Calculated properties

## ZnO:Zr with compensating cation vacancies, layered hexagonal with the layers fixed flat, cation-site fractions 4.17% Zr and 4.17% vacant, zero stress, one Zn44Zr2O48 special quasirandom structure (SQS)
DFT (PBEsol) results
remark: not checked against measurements
energy above the wurtzite phase: 85.2 meV per formula unit

## layered hexagonal phase of GaN containing beryllium at 12.5% and hafnium at 12.5% of the cation sites, constrained to stay flat, zero stress, one Ga36Be6Hf6N48 special quasirandom structure (SQS)
DFT (LDA) results
remark: not checked against measurements
energy above the wurtzite phase: 319.6 meV per formula unit

## h-BN-like ZnO with 4.17% Mn substitution on the cation sublattice, layers constrained to be planar, zero stress, one Zn46Mn2O48 special quasirandom structure (SQS)
DFT (LDA) results
remark: not checked against measurements; a structure has almost no gap, so the k-mesh may be too coarse
energy above the wurtzite phase: 118.3 meV per formula unit

## rock salt AlN with Be on 16.7% of the cation sites and Si on 16.7% of the cation sites, stress-free, one quasi-random Al32Be8Si8N48 cell
r2SCAN+rVV10 results
remark: this method missed its lab check
energy above the wurtzite phase: 464.7 meV per formula unit

## Hf-doped zinc-blende Zn0.67Mg0.33O (4.17% of cation sites) with 4.17% compensating cation vacancies, zero stress, one Zn28Mg16Hf2O48 special quasirandom structure (SQS)
r2SCAN+rVV10 results
remark: not checked against measurements
energy above the wurtzite phase: 36.1 meV per formula unit

## Zn/Sn co-doped zinc-blende AlN (8.33% Zn and 8.33% Sn, as fractions of cation sites), zero stress, one Al40Zn4Sn4N48 special quasirandom structure (SQS)
r2SCAN+rVV10 results
remark: not checked against measurements
energy above the wurtzite phase: 19.7 meV per formula unit

## layered hexagonal phase of AlN containing beryllium at 16.7% and zirconium at 16.7% of the cation sites, constrained to stay flat, zero stress, one Al32Be8Zr8N48 special quasirandom structure (SQS)
DFT (LDA) results
remark: not checked against measurements
energy above the wurtzite phase: 135.8 meV per formula unit

## Ca/O co-doped AlN (2.08% Ca on metal sites, 2.08% O on anion sites) constrained to the flat-layered hexagonal geometry, zero stress, one Al47CaN47O special quasirandom structure (SQS)
DFT (LDA) results
remark: not checked against measurements
energy above the wurtzite phase: 176.5 meV per formula unit

## layered hexagonal phase of GaN containing beryllium at 4.17% and titanium at 4.17% of the cation sites, constrained to stay flat, zero stress, one Ga44Be2Ti2N48 special quasirandom structure (SQS)
HSE06 on r2SCAN+rVV10 geometries results
remark: not checked against measurements
energy above the wurtzite phase: 435.7 meV per formula unit

## rock-salt ZnO co-doped with 25 at.% Li and 25 at.% Al (cation basis), zero stress, one Zn24Li12Al12O48 special quasirandom structure (SQS)
DFT (PBEsol) results
remark: the same calculation in r2SCAN+rVV10 missed its lab check
energy above the wurtzite phase: -1.3 meV per formula unit

## Ce-doped zinc-blende ZnO (2.08% of cation sites) with 2.08% compensating cation vacancies, zero stress, one Zn46CeO48 special quasirandom structure (SQS)
r2SCAN+rVV10 results
remark: not checked against measurements
energy above the wurtzite phase: 17.0 meV per formula unit

## rock-salt GaN co-doped with 8.33 at.% Mg and 8.33 at.% Ge (cation basis), zero stress, one Ga40Mg4Ge4N48 special quasirandom structure (SQS)
DFT (LDA) results
remark: the same calculation in r2SCAN+rVV10 missed its lab check
energy above the wurtzite phase: 733.8 meV per formula unit